{"compound": "Co2Ga3", "space_group": "P-3m1", "method": "DFT (r2SCAN)", "bulk modulus [GPa]": 141}
{"compound": "CaPdO3", "space_group": "Cmcm", "method": "r2SCAN+rVV10", "bulk modulus [GPa]": 168}
{"compound": "Li4Au2InSn", "space_group": "P4/mmm", "method": "DFT (r2SCAN)", "bulk modulus [GPa]": 52}
{"compound": "YBiTe", "space_group": "P4/nmm", "method": "r2SCAN+rVV10", "bulk modulus [GPa]": 63}
{"compound": "CaScAsF2", "space_group": "P63mc", "method": "DFT (r2SCAN)", "bulk modulus [GPa]": 79}
{"compound": "HfV3O8", "space_group": "Pca21", "method": "r2SCAN+U", "bulk modulus [GPa]": 199}
{"compound": "InGe2Te", "space_group": "P-3m1", "method": "r2SCAN+rVV10", "bulk modulus [GPa]": 34}
{"compound": "PO2", "space_group": "R3m", "method": "DFT (r2SCAN)", "bulk modulus [GPa]": 46}
{"compound": "Cs7Tl6In5", "space_group": "R3c", "method": "r2SCAN+rVV10", "bulk modulus [GPa]": 11}
{"compound": "LiCuFeSnS4", "space_group": "Pc", "method": "DFT (r2SCAN)", "bulk modulus [GPa]": 55}
{"compound": "Ti4Nb4C5N3", "space_group": "R-3m", "method": "DFT (r2SCAN)", "bulk modulus [GPa]": 296}
{"compound": "ordered CdSnSb1.5P0.5", "space_group": "C2", "method": "r2SCAN+rVV10", "bulk modulus [GPa]": 49}
{"compound": "NaSrAu2Sb2", "space_group": "P-3m1", "method": "DFT (r2SCAN)", "bulk modulus [GPa]": 38}
{"compound": "Sr7Pb2Be6Ti8O31", "space_group": "P2", "method": "DFT (r2SCAN)", "bulk modulus [GPa]": 154}
{"compound": "Mn2Al3Ge", "space_group": "C2", "method": "DFT (r2SCAN)", "bulk modulus [GPa]": 86}
{"compound": "NaLaTaVO6", "space_group": "Pc", "method": "r2SCAN+U", "bulk modulus [GPa]": 170}